Computed values

Al/Al(111), single adatom at an A-type step with alternating Al and Mg edge atoms was studied in PBEsol (remark: the same calculation in r2SCAN+rVV10 missed its lab check on barriers; the adatom is metastable, as it's lower once it enters or rearranges the surface; the added element's arrangement is assumed), where its hopping barrier on the upper terrace equals 0.080 eV, its hopping barrier along the step's foot equals 0.305 eV, its barrier for descending the step by a hop, from its upper edge equals 0.779 eV, its Ehrlich-Schwoebel barrier by a hop (descent saddle less terrace saddle) equals 0.654 eV, its barrier for descending the step by exchange, from its upper edge equals 0.088 eV and its Ehrlich-Schwoebel barrier by exchange (descent saddle less terrace saddle) equals -0.038 eV.
isolated Hf(ads) at step B (triangular microfacet) of Pt(111) was studied in r2SCAN+rVV10 (remark: this method missed its lab check on barriers; the adatom is metastable, as it's lower once it enters or rearranges the surface; the slab's magnetism may be an artefact), where its hopping barrier on the upper terrace equals 0.175 eV, its hopping barrier along the step's foot equals 0.667 eV, its barrier for descending the step by a hop, from its upper edge equals 0.820 eV, its Ehrlich-Schwoebel barrier by a hop (descent saddle less terrace saddle) equals 1.083 eV, its barrier for descending the step by exchange, from its upper edge equals 0.050 eV and its Ehrlich-Schwoebel barrier by exchange (descent saddle less terrace saddle) equals 0.314 eV.
Within r2SCAN+rVV10, a single In adatom at a close-packed step of Cu(100) (remark: this method missed its lab check on barriers) is found to have a hopping barrier on the upper terrace of 0.268 eV, a hopping barrier along the step's foot of 0.179 eV, a barrier for descending the step by a hop, from its upper edge of 0.434 eV, a Ehrlich-Schwoebel barrier by a hop (descent saddle less terrace saddle) of 0.231 eV, a barrier for descending the step by exchange, from its upper edge of 0.555 eV and a Ehrlich-Schwoebel barrier by exchange (descent saddle less terrace saddle) of 0.352 eV.
Within RPBE, a single In atom adsorbed at a close-packed step of Au(100) (remark: the same calculation in r2SCAN+rVV10 missed its lab check on barriers) is found to have a hopping barrier on the upper terrace of 0.296 eV, a hopping barrier along the step's foot of 0.210 eV, a barrier for descending the step by a hop, from its upper edge of 0.337 eV, a Ehrlich-Schwoebel barrier by a hop (descent saddle less terrace saddle) of 0.074 eV, a barrier for descending the step by exchange, from its upper edge of 0.356 eV and a Ehrlich-Schwoebel barrier by exchange (descent saddle less terrace saddle) of 0.093 eV.